Calculations on H_i near the a-HfO2/a-In3GaZn2O8 interface (within amorphous In3GaZn2O8, 3.0 Å off interface 1, attached to 1 O in charge state q = +1, to 1 Ga and 1 In in charge state q = -1) with HISS (remark: one site in one model; the same calculation in HSE06 missed its lab check) yield an effective correlation energy U (charge 0) of -3.80 eV.